Computed values

Task: estimate the r2SCAN+rVV10 result for hexagonal Cs2Ni3S4 [P6_3/mmc, no. 194].
Answer: average electron effective mass 1.30 m_0